Computed values

According to PBEsol, MnFe2Ni9 in Cmmm, No. 65 has a longest center-to-vertex distance in the Mn coordination polyhedron of 2.495 Å. According to PBEsol, CrMn5GaGe in Amm2, No. 38 (remark: doubtful) has a longest center-to-vertex distance in the Mn coordination polyhedron of 2.697 Å. At the PBEsol level, MnNbSi2 in P21, No. 4 (uniaxial strain ε = +1.6% along [010]) shows a longest center-to-vertex distance in the Mn coordination polyhedron of 2.293 Å and an avg. transverse strain εT of -0.445 %. According to PBE, MnCo2Ni in Pmma has a longest center-to-vertex distance in the Mn coordination polyhedron of 2.535 Å. According to PBEsol, MnFe3Pt2Pd2 in Pmmm, No. 47 has a longest center-to-vertex distance in the Mn coordination polyhedron of 2.687 Å. According to PBE, Mn2AlO4 in Imma, No. 74 has a longest center-to-vertex distance in the Mn coordination polyhedron of 2.162 Å. According to PBEsol, V3Mn3Sn2 in Amm2, No. 38 ((001) plane strained biaxially by -1.6%) has a longest center-to-vertex distance in the Mn coordination polyhedron of 2.758 Å and a strain perpendicular to the (001) plane of 1.683 %. According to PBEsol, MoMn5Ir2 in Amm2, No. 38 ((010) plane strained biaxially by +0.8%) has a longest center-to-vertex distance in the Mn coordination polyhedron of 2.791 Å and a strain perpendicular to the (010) plane of -0.552 %. According to PBEsol, MnFeNi2P2 in Pmn21, No. 31 has a longest center-to-vertex distance in the Mn coordination polyhedron of 2.339 Å. At the PBEsol level, MnZnS2 in Cm (-0.75% biaxial strain in the (010) plane) shows a longest center-to-vertex distance in the Mn coordination polyhedron of 2.361 Å and a strain perpendicular to the (010) plane of 0.711 %. According to PBEsol, MnFeNi2 in Pmmm, No. 47 ((001) plane strained biaxially by -2%) has a longest center-to-vertex distance in the Mn coordination polyhedron of 2.514 Å and a strain perpendicular to the (001) plane of 1.363 %. According to PBEsol, MnFePtCo in Pmmm, No. 47 has a longest center-to-vertex distance in the Mn coordination polyhedron of 2.585 Å. According to PBEsol, MnPtTe2 in Pmma, No. 51 has a longest center-to-vertex distance in the Mn coordination polyhedron of 2.758 Å. According to PBEsol, MnPd2 in Pnma, No. 62 ((001) plane strained biaxially by -2%) has a longest center-to-vertex distance in the Mn coordination polyhedron of 2.783 Å and a strain perpendicular to the (001) plane of 1.724 %. According to PBEsol, Mn2Fe2N in Cmmm, No. 65 (uniaxial strain ε = -0.75% along [001]) has a longest center-to-vertex distance in the Mn coordination polyhedron of 1.937 Å and an avg. transverse strain εT of 0.175 %. According to PBEsol, Mn2Fe3Ni7 in Fmmm, No. 69 ((001) plane strained biaxially by -1%) has a longest center-to-vertex distance in the Mn coordination polyhedron of 2.569 Å and a strain perpendicular to the (001) plane of 0.750 %. According to PBEsol, W3MnCo4P4 in Pm (+0.8% biaxial strain in the (010) plane) has a longest center-to-vertex distance in the Mn coordination polyhedron of 2.523 Å. At the PBE level, ScMnCo in Amm2, No. 38 ((100) plane strained biaxially by -2%) shows a longest center-to-vertex distance in the Mn coordination polyhedron of 2.522 Å and a strain perpendicular to the (100) plane of 1.333 %. According to PBEsol, MnFe3 in Pmm2, No. 25 ((010) plane strained biaxially by -0.8%) has a longest center-to-vertex distance in the Mn coordination polyhedron of 2.434 Å and a strain perpendicular to the (010) plane of 0.368 %. According to rev-vdW-DF2, MnHfO2Br2 in Pmm2, No. 25 (uniaxial strain ε = +1.2% along [010]) has a longest center-to-vertex distance in the Mn coordination polyhedron of 2.510 Å and an avg. transverse strain εT of -0.349 %. At the PBE level, CdMnTe2 in Cmmm (+2% biaxial strain in the (100) plane) shows a longest center-to-vertex distance in the Mn coordination polyhedron of 3.056 Å and a strain perpendicular to the (100) plane of -1.694 %. At the PBEsol level, MnS in Cmc21 shows a longest center-to-vertex distance in the Mn coordination polyhedron of 2.331 Å. According to PBE, MnCoF4 in Cmm2 has a longest center-to-vertex distance in the Mn coordination polyhedron of 2.159 Å. At the PBEsol level, MnFe2Pd3Ni6 in Pmm2 shows a longest center-to-vertex distance in the Mn coordination polyhedron of 2.604 Å. At the PBE level, MnCo7 in Cmm2, No. 35 (uniaxial strain ε = +3% along [100]) shows a longest center-to-vertex distance in the Mn coordination polyhedron of 2.565 Å and an avg. transverse strain εT of -1.156 %. According to PBE, MnPtNi2 in Pmmm, No. 47 (uniaxial strain ε = +0.5% along [001]) has a longest center-to-vertex distance in the Mn coordination polyhedron of 2.696 Å and an avg. transverse strain εT of -0.166 %. According to PBE, MnFeCoNi in P2/m, No. 10 ((001) plane strained biaxially by -2.25%) has a longest center-to-vertex distance in the Mn coordination polyhedron of 2.502 Å and a strain perpendicular to the (001) plane of 0.618 %. According to PBEsol, Cd2MnSeTe2 in Imm2, No. 44 ((001) plane strained biaxially by -2%) has a longest center-to-vertex distance in the Mn coordination polyhedron of 2.689 Å and a strain perpendicular to the (001) plane of 2.951 %. According to PBEsol, Ca3Mn2O7 in Cmcm, No. 63 ((001) plane strained biaxially by -1.2%) has a longest center-to-vertex distance in the Mn coordination polyhedron of 1.891 Å and a strain perpendicular to the (001) plane of 0.884 %. According to PBEsol, MnCoPdNi in Pmm2 (+4.5% biaxial strain in the (001) plane) has a longest center-to-vertex distance in the Mn coordination polyhedron of 2.754 Å and a strain perpendicular to the (001) plane of -2.577 %. According to PBEsol, MnFe2 in C2/m (-2.4% biaxial strain in the (010) plane) has a longest center-to-vertex distance in the Mn coordination polyhedron of 2.455 Å and a strain perpendicular to the (010) plane of 2.202 %. At the PBEsol level, BeVMn in Ama2 (+1.5% biaxial strain in the (001) plane) shows a longest center-to-vertex distance in the Mn coordination polyhedron of 2.682 Å and a strain perpendicular to the (001) plane of -1.067 %.